Calculated properties

Compound, Symmetry, Method, E_exfol [meV/Å^2]
Ge₃Se₂Te, P3m1, r2SCAN+D4, 36.3